Simulation summary

half-Heusler YNiBi (F-43m, No. 216) by r2SCAN → magnetic moment 0.00 μB per atom
monoclinic Bi2HfO4S (P21/c, No. 14) by r2SCAN+rVV10 → calculated band gap 1.42 eV